Computed values

- uncovered (100) face of Si₀.₅Ge₀.₅, reconstructed into asymmetric dimers with primitive (2×2) periodicity, Ga atom (in C4H10Ga; bonded to 2 C, and to Ge of the surface) of reacted GaEt3 (split into C4H10Ga (on Ge) and C2H5 (on Si)), at a coverage of 0.82/nm²: r2SCAN on r2SCAN+rVV10 geometries (remark: one random arrangement of the alloy; other products may be lower) atoms-in-molecules (AIM) charge on Ga in the ground state 0.97 e, Ga Bader charge (core-hole state, incl. hole charge) 0.99 e, gain in QTAIM electron population of the adsorbate due to the core hole (exaggerates the charge transfer) 0.61
- reconstructed, unterminated β-Si₃N₄(0001) slab, one impact of a neutral 50 eV Ar atom, angle of incidence 30° (normal = 0°), 0.99 Å from N 1.7 Å below the top and 1.98 Å from Si 1.9 Å below the top, 0 K, depth below the topmost host atom, negative for positions above it: r2SCAN molecular dynamics (remark: one trajectory, not a mean) slab kinetic energy at 0.8 fs 0.00 eV, slab kinetic energy at 5 fs 0.00 eV, slab kinetic energy at 9.2 fs 0.00 eV, slab kinetic energy at 13.4 fs 0.04 eV, slab kinetic energy at 17.6 fs 0.62 eV, slab kinetic energy at 23.1 fs 6.61 eV
- O-atom transfer Pt(CH₃)₂(CO)₂(g) + N₂O(g) → PtO(CH₃)₂(CO)₂(g) + N₂(g): ωB97M-V//ωB97X-D3(BJ) Eckart tunneling coefficient of the highest-lying transition state at 100 °C 1.2, Eckart tunneling coefficient of the highest-lying transition state at 200 °C 1.1, Eckart tunneling coefficient of the highest-lying transition state at 300 °C 1.1, Eckart tunneling coefficient of the highest-lying transition state at 400 °C 1.1
- polar o-phase (Pca21) HfO₂ (011) film with 8 layers of metal ions and vacuum on both sides, polar axis ∥ c, adsorbate-free: PBEsol on r2SCAN+rVV10 geometries (remark: not checked against measurements; it may have no barrier to the lower form; only metastable) E_vac at the face with positive polarisation charge referenced to E_vac at the face with negative polarisation charge -1.88 eV
- W(110), with half a layer of O in threefold hollows (2×1), band of the rock of CH3 bonded to N (mixed with the antisymmetric N-C stretch of CH3 bonded to N; the 3rd highest in wavenumber of 3 such; 2 modes per cell) at the reacting site after the step SiMe3(NMe2) → SiMe3* + NMe2*, 1.1 nm² cell: GGA-PBEsol (remark: not checked against measurements; the product may have lower forms) out-of-plane IR intensity per cell 0.1 km/mol
- SiH3CH3 adsorbed on Ru/Si-terminated CsCl-type RuSi(110) precovered with 6.2 CO per nm², supercell area of 0.97 nm²: RPBE//rev-vdW-DF2 (remark: the same calculation in rev-vdW-DF2 missed its lab check on clean surfaces; it may split as it lands) surface binding energy of the adsorbate, Eb (negative if bound) 0.09 eV, coverage-induced change in adsorption energy from the clean surface (positive if weaker) 0.97 eV
- amorphous SiO₂ with OH (rearranged, 0.7 HCl adsorbed per nm²), 1.45 nm² supercell: r2SCAN+rVV10 (remark: a rebuilt layer, which a real surface needn't reach; one patch of a glass that a learned potential made) ⟨q_Bader⟩ before modification, surface Si sites taking up 1 added Cl 3.35 e, mean Bader charge of surface Si bonded to 1 added Cl, after modification 3.29 e, initial mean bond distance to back-bonded O neighbours, intact bonds, for surface Si that takes up 1 added Cl 1.655 Å, mean d(Si–O) of intact back bonds, post-modification, surface Si with 1 added Cl 1.631 Å
- slab model of the tetragonal Hf₀.₅Zr₀.₅O₂ (100) surface (P42/nmc, free-standing, 8 cation layers), orientation referred to a 3.6 Å × 3.6 Å × 5.2 Å cell, cation planes alternately Hf and Zr, peroxide formed by adding 1 O per 37 Å² to each face: LDA on r2SCAN+rVV10 geometries (remark: not checked against measurements; the bare film is only metastable; it may have no barrier to the lower form; only metastable) energy of the peroxide-bearing film minus that of the bare film and the O₂ consumed, per added O -0.539 eV
- polar o-HfO₂ co-doped on the cation sublattice with Y (6.25%) and P (6.25%), cell and ions relaxed to zero stress, single Hf₂₈Y₂P₂O₆₄ SQS cell: HSE06 on r2SCAN+rVV10 geometries (remark: not checked against measurements) calculated band-gap energy (counting any defect levels) 5.90 eV
- entrance-channel complex of the gas-phase Ga(CH₃)₃ + CF₃ → Ga(CH₂)(CH₃)₂ + CHF₃ abstraction, in the doublet electronic state: ωB97X-D3(BJ) S − S(separated reactants) at 298 K and 1 bar -144.9 J/(mol K), Ga–C distance for the extra bond between the two reactants 2.65 Å, Mayer bond order of the extra gallium–carbon bond connecting the two reactant fragments 0.12, sum of Hirshfeld charges on the atoms of the first reactant -0.13 e, summed atomic spin populations Σρ_spin of the reactant 1 fragment 0.13
- AlN(10-10), with one NH2 on each top Al and one H on each top N, C atom (in C2H8AlN2; bonded to 2 H, C and Al) of the adsorbed product of the step N-AlEt2* + N2H4 → N-AlEt(NHNH2)* + C2H6 (earlier: AlEt3 monomer binds at N-H and loses Et as C2H6), coverage 1.08 per nm²: r2SCAN on r2SCAN+rVV10 geometries (remark: the product may have lower forms) atoms-in-molecules (AIM) charge on C in the ground state -0.59 e, C Bader charge (core-hole state, incl. hole charge) -1.30 e, gain in QTAIM electron population of the adsorbate due to the core hole (exaggerates the charge transfer) 0.15
- polar o-HfO₂ co-doped on the cation sublattice with Al (3.12%) and V (3.12%), zero external stress, single Hf₃₀AlVO₆₄ SQS cell, concerted ferroelectric switching via tetragonal geometry: LDA (remark: not checked against measurements; the tetragonal structure is distorted) energy barrier for polarization reversal 51.2 meV per formula unit, energy difference between the reversed and initial states at fixed dopant positions 1.4 meV per formula unit, spontaneous polarization Ps (half the switched charge along c) 53.3 μC cm⁻²
- 4H-SiC in P6₃mc, pair made of a P-on-C substitution and a Be-on-Si substitution, 4H, charge -1, sites Si[4 C, 1.89–1.90 Å] and C[4 Si, 1.89 Å]: r²SCAN (remark: such values missed their lab check; the frozen core may make Si's shifts 10 to 20% too large) initial-state Si 2p core-level binding-energy shift relative to the perfect crystal, averaged over 3 atoms 2.7 Å from the defect center -0.42 eV, initial-state Si 2p core-level binding-energy shift relative to the perfect crystal, averaged over 4 atoms 3.1 Å from the defect center -0.55 eV, initial-state Si 2p core-level binding-energy shift relative to the perfect crystal, averaged over 2 atoms 3.5 Å from the defect center -0.64 eV, initial-state Si 2p core-level binding-energy shift relative to the perfect crystal, averaged over 2 atoms 3.7 Å from the defect center -0.66 eV
- InP, As-on-In substitution, spin-polarized, total moment 0 μB at charge state +2 and 1 μB at charge state +1: r²SCAN (remark: from an extrapolated curve; such barriers missed their lab check, and real ones can be far lower) height of the crossing point above the initial-state minimum in the configuration coordinate diagram, electron capture at q = +2 0.25 eV
- the reaction 9 Cu(P(CH3)3)(acac)(g) + 9 [Al(CH3)2Cl]2(g) → Cu9Al4(s) + 9 Al(acac)Cl2(g) + 5 Al(CH3)3(g) + 9 P(CH3)3(g) + 21 CH3(g), acac: acetylacetonate: CCSD(T) with measured sublimation enthalpies and rev-vdW-DF2's formation energy of the solid ΔrH(298 K) 26.59 eV
- C penetration into Mo(100), C areal density 1.3 nm⁻², from the energetically preferred site in the top 2.15 Å to that 2.15–4.3 Å below the surface: r2SCAN+rVV10 + harmonic transition-state theory on rescaled rev-vdW-DF2 geometries and vibrations (remark: the same calculation in rev-vdW-DF2 missed its lab check) log₁₀(k/s⁻¹) at 200 °C -9.0, log₁₀(k/s⁻¹) at 300 °C -5.2, log₁₀(k/s⁻¹) at 400 °C -2.4
- hafnon (HfSiO₄), pair made of an Y-on-Hf substitution and a Ti-on-Hf substitution, charge 0, spin 1/2, about C1 symmetry, nucleus: Si with 4 O at 1.61 to 1.67 Å, 3.22 Å from the atom with the most spin: PBEsol on HSE06 geometries (remark: the isotropic part lacks core polarization) ²⁹Si isotropic hyperfine coupling constant 12.4 MHz, ²⁹Si anisotropic HFCC A_aniso (A∥ = A_iso + 2A_aniso) -0.61 MHz
- hydroxylated (0001) surface of α-Al₂O₃ with a bridging OH density of 15.3 nm⁻², Ru atom (in a molecule with no bond to the surface; bonded to 7 C) of intact adsorbed tricarbonyl(1,3-cyclohexadiene)ruthenium, at a coverage of 0.73/nm²: r2SCAN+rVV10 min. Ru-C bond distance 1.90 Å, d_max(Ru–C) 2.23 Å, height above the topmost non-hydrogen atom of the adsorbate-free surface 3.8 Å
- 5-atom Fe cluster on the bare, p(2×2)-reconstructed Si(100) surface with buckled dimers, lowest-lying isomer found, unreacted with the support: rev-vdW-DF2 (remark: the same calculation in r2SCAN+rVV10 missed its lab check; an atom lies within the surface; includes the cost of raising sunken adatoms to the surface; the intact adatom is only metastable; rests on an intact structure that is metastable against reacting with the surface; the flat form isn't level) Eb/n relative to isolated adatoms (positive = attractive) 0.35 eV
- Si2H6 adsorbed on Rh(211) precovered with 1.7 acac per nm², 1.78 nm² cell, acac: acetylacetonate: rev-vdW-DF2 (remark: it may split as it lands) q_ads (Bader) 0.01 e, Δφ on adsorption 0.20 eV, highest harmonic vibrational frequency of the adsorbate 2206 cm-1
- rutile cell of 16 TiO₂ formula units in which 1 B and 1 Ta occupy Ti sites, most stable of the configurations tested, unstressed P1 structure, axes as in ideal rutile with a ≤ b: LDA (remark: not checked against measurements; the rutile cell can't hold a distortion that may lower it) cell length a 4.554 Å, b 4.593 Å, cell parameter along the c axis 2.915 Å, Vf.u. 30.49 Å3, largest departure of a unit-cell angle from 90° 0.2 degrees
- Re_Hf-doped HfS₂ (P-3m1) at 11.1% site fraction, 1.7×10²¹ Re/cm³, layered bulk, periodic dopants (q = 0), undoped r2SCAN+rVV10 cell, w/o SOC: HSE06 on r2SCAN+rVV10 geometries (remark: not checked against measurements) supercell magnetic moment per dopant atom 3 Bohr magnetons, Re magnetic moment 2.23 Bohr magnetons, local magnetic moment on the neighbors of Re 0.18 Bohr magnetons
- Ru-site Be in amorphous Ru₇₀Ta₃₀, arithmetic mean over sites: PBEsol on r2SCAN geometries (remark: not checked against measurements; a learned potential made the glass) E_sub (vs. bulk Be and bulk Ru) -0.35 eV
- reaction Ni(CH2CHCH2)(Cp)* → Ni(CH2CHCH2)* + (Cp)* on Ni-terminated δ-Ni2Si(100) (axes b < a < c) precovered with 5.7 CH3 per nm², supercell area of 1.05 nm²: optB88-vdW//rev-vdW-DF2 (remark: the same calculation in rev-vdW-DF2 missed its lab check on clean surfaces' barriers; the layer rearranges into a higher form than its reference, and a lower one may exist; no saddle, and the path may rise further) energy barrier of the proposed pathway from the adsorbed reactant 0.69 eV